Relaxed structures from a DFT study of the etch step *In + *OH + HF(g) → *In-F + H2O(g) (HF turning OH into H2O) on hydroxylated bixbyite In2O3(111), with 3.4 bridging OH per nm²

They can include metastable forms, forms that only their symmetry keeps from distorting, and reference structures, such as a clean host or a free molecule. Many lattices were held, and may come from another functional. Learned potentials proposed many of the starting structures, and made any amorphous part.

A slab (1 F, 13 H, 48 In and 78 O atoms), relaxed in r2SCAN+rVV10 with the first 49 atoms held:
140
Lattice="14.3236 0 0 -7.1618 12.4046 0 0 0 25" pbc="T T F"
H 4.276 0.312 6.001
H 11.913 3.546 6
H 5.291 8.563 6
H 0.086 6.326 6.257
H -1.729 9.163 6.256
H 1.632 9.319 6.257
O 4.125 0.157 6.938
O 12.12 3.493 6.937
O 5.232 8.755 6.94
O -0.043 6.332 7.211
O 1.694 9.202 7.211
O -1.659 9.272 7.21
O 3.449 5.996 7.622
O -3.697 6.417 7.621
O 0.241 12.394 7.621
O 8.838 3.029 7.812
O 5.363 3.233 7.812
O 7.277 6.14 7.812
O 10.528 0.131 7.859
O 2.008 3.218 7.858
O 8.942 9.053 7.859
In -1.904 5.331 8.169
In 3.492 8.091 8.17
In -1.595 11.385 8.169
In 3.666 1.933 8.328
In 7.031 1.986 8.265
In 10.812 2.209 8.328
In 9.084 5.096 8.264
In 5.364 5.319 8.264
In 7 8.26 8.328
In -0.003 8.269 8.389
In 1.7 5.216 8.525
In -3.497 8.32 8.525
In 1.79 11.269 8.525
In 0.347 2.245 8.673
In -5.394 10.978 8.673
In 5.04 11.583 8.672
O 1.87 0.644 8.817
O 12.826 1.298 8.816
O 6.782 10.46 8.818
O -0.257 4.351 9.133
O 3.517 10.007 9.134
O -3.268 10.448 9.133
O 5.279 0.783 9.196
O 11.002 4.181 9.196
O 5.197 7.437 9.195
O -1.653 7.294 9.305
O 1.667 7.327 9.305
O -0.021 10.185 9.306
O 7.315 2.26 10.331
O 5.446 4.952 10.341
O 8.705 5.216 10.33
O 10.545 1.836 10.531
O 3.479 2.346 10.533
O 7.449 8.217 10.541
O 1.943 4.882 10.697
O -3.909 8.286 10.709
O 1.958 11.64 10.697
O 0.288 2.016 10.858
O -5.556 11.132 10.863
O 5.257 11.648 10.854
In 2.054 0.871 11.181
In 5.415 1.286 11.211
In 12.534 1.343 11.181
In 10.489 4.025 11.197
In 5.559 7.073 11.213
In 6.879 10.191 11.161
In -0.001 4.139 11.323
In -3.561 10.333 11.348
In 3.563 10.335 11.325
In 7.157 4.139 11.382
In 8.751 1.194 11.473
In 3.815 4.218 11.482
In 1.784 6.93 11.463
In 8.904 6.99 11.485
In -2.053 7.408 11.474
In 0.251 10.489 11.48
O -0.29 6.249 11.779
O 1.884 9.026 11.794
O -1.605 9.538 11.835
O -1.938 3.383 11.962
O 5.188 9.039 11.959
O -3.271 12.386 11.955
O 6.889 0.066 12.126
O 10.822 5.907 12.101
O 3.763 6.432 12.152
O 5.598 3.042 12.4
O 8.884 3.34 12.403
O 7.01 6.053 12.401
O 12.641 0.935 13.333
O 1.652 0.983 13.341
O 7.155 10.504 13.311
O 9.137 0.856 13.482
O 0.267 3.945 13.507
O 3.329 4.082 13.491
O 9.07 7.488 13.531
O 3.605 10.668 13.51
O -3.881 10.201 13.558
O 1.479 6.985 13.829
O -1.928 7.572 13.761
O 0.372 10.218 13.836
In -0.359 6.038 13.972
In 2.096 9.094 13.988
In -1.686 3.035 14.129
In 5.342 9.417 14.126
In -1.739 9.679 14.105
In -3.661 12.372 14.128
In -0.007 0.015 14.245
In 7.333 0.03 14.345
In 10.67 6.237 14.257
In 3.489 6.061 14.356
In 8.694 9.351 14.402
In 10.83 0.173 14.502
In 1.89 2.949 14.502
In 8.969 2.946 14.479
In 5.233 3.168 14.483
In 7.28 6.284 14.479
O -1.767 11.716 14.717
O -1.995 5.024 14.817
O 3.778 8.147 14.814
O 7.06 2.151 14.936
O 8.967 5.053 14.935
O 5.47 5.248 14.931
O 3.659 1.863 15.098
O 10.897 2.267 15.085
O 6.923 8.315 15.061
O 0.019 1.95 15.44
O -5.541 11.391 15.44
O 5.462 11.455 15.435
O 2.164 4.805 15.733
O 1.932 11.912 15.728
O -4.187 8.037 15.958
H -3.241 8.518 16.128
F -2.081 9.129 16.139
H -0.131 1.964 16.392
H 5.523 11.327 16.389
H -5.469 11.481 16.397
H 2.363 4.765 16.674
H 1.861 12.07 16.675
H 9.796 7.732 16.806

A slab (1 F, 13 H, 48 In and 78 O atoms), relaxed in r2SCAN+rVV10 with the first 49 atoms held:
140
Lattice="14.3236 0 0 -7.1618 12.4046 0 0 0 25" pbc="T T F"
H 4.276 0.312 6.001
H 11.913 3.546 6
H 5.291 8.563 6
H 0.086 6.326 6.257
H -1.729 9.163 6.256
H 1.632 9.319 6.257
O 4.125 0.157 6.938
O 12.12 3.493 6.937
O 5.232 8.755 6.94
O -0.043 6.332 7.211
O 1.694 9.202 7.211
O -1.659 9.272 7.21
O 3.449 5.996 7.622
O -3.697 6.417 7.621
O 0.241 12.394 7.621
O 8.838 3.029 7.812
O 5.363 3.233 7.812
O 7.277 6.14 7.812
O 10.528 0.131 7.859
O 2.008 3.218 7.858
O 8.942 9.053 7.859
In -1.904 5.331 8.169
In 3.492 8.091 8.17
In -1.595 11.385 8.169
In 3.666 1.933 8.328
In 7.031 1.986 8.265
In 10.812 2.209 8.328
In 9.084 5.096 8.264
In 5.364 5.319 8.264
In 7 8.26 8.328
In -0.003 8.269 8.389
In 1.7 5.216 8.525
In -3.497 8.32 8.525
In 1.79 11.269 8.525
In 0.347 2.245 8.673
In -5.394 10.978 8.673
In 5.04 11.583 8.672
O 1.87 0.644 8.817
O 12.826 1.298 8.816
O 6.782 10.46 8.818
O -0.257 4.351 9.133
O 3.517 10.007 9.134
O -3.268 10.448 9.133
O 5.279 0.783 9.196
O 11.002 4.181 9.196
O 5.197 7.437 9.195
O -1.653 7.294 9.305
O 1.667 7.327 9.305
O -0.021 10.185 9.306
O 7.324 2.232 10.344
O 5.446 4.938 10.335
O 8.72 5.195 10.343
O 3.474 2.354 10.531
O 7.453 8.208 10.53
O 10.544 1.833 10.553
O 1.939 4.887 10.695
O -3.902 8.278 10.701
O 1.957 11.651 10.712
O -5.554 11.143 10.848
O 0.294 2.024 10.851
O 5.265 11.646 10.853
In 2.051 0.874 11.181
In 5.392 1.308 11.196
In 12.544 1.345 11.173
In 10.498 4.037 11.215
In 5.564 7.074 11.218
In 6.894 10.18 11.185
In 0 4.145 11.321
In -3.578 10.336 11.326
In 3.577 10.332 11.331
In 7.158 4.122 11.382
In 0.264 10.481 11.448
In 8.767 1.187 11.534
In 3.811 4.23 11.484
In 1.781 6.934 11.466
In 8.904 6.98 11.481
In -2.06 7.387 11.47
O -0.292 6.257 11.788
O 1.863 9.036 11.797
O -1.593 9.535 11.803
O -1.929 3.393 11.948
O 5.194 9.04 11.972
O -3.266 12.392 11.967
O 6.849 0.048 12.106
O 3.759 6.432 12.143
O 10.84 5.917 12.15
O 5.597 3.036 12.41
O 8.886 3.277 12.408
O 6.992 6.021 12.394
O 1.635 0.99 13.329
O 12.668 0.954 13.313
O 7.223 10.474 13.307
O 0.267 3.954 13.502
O 3.313 4.085 13.49
O 9.029 7.474 13.486
O -3.883 10.194 13.496
O 3.582 10.673 13.494
O 9.06 0.763 13.62
O 1.484 7.001 13.824
O -1.863 7.622 13.818
O 0.366 10.261 13.917
In -0.34 6.039 13.986
In 2.103 9.107 13.985
In -1.785 9.679 13.995
In -1.685 3.071 14.119
In -3.725 12.347 14.134
In 7.152 0.064 14.241
In 5.37 9.438 14.161
In 7.166 12.388 14.25
In 3.491 6.076 14.359
In 10.653 6.342 14.359
In 10.92 0.181 14.474
In 1.876 2.943 14.506
In 8.944 2.959 14.496
In 5.196 3.189 14.486
In 7.273 6.292 14.477
In 8.752 9.292 14.484
O -1.998 5.068 14.813
O 3.782 8.155 14.793
O -1.844 11.615 14.816
O 7.016 2.125 14.938
O 8.945 5.046 14.926
O 5.456 5.247 14.928
O 10.886 2.301 15.006
O 3.657 1.843 15.079
O 6.919 8.295 15.064
O 5.543 11.4 15.348
O 0.016 1.949 15.428
O -5.468 11.407 15.427
O 2.151 4.807 15.719
O -4.081 8.14 15.714
O 2.68 11.943 16.237
H 5.357 11.273 16.316
H -0.139 1.938 16.38
H -5.426 11.516 16.384
H 9.508 0.306 16.716
H 2.291 4.8 16.671
H -4.195 8.013 16.661
H 3.575 11.434 17.052
F 4.409 11.079 17.611
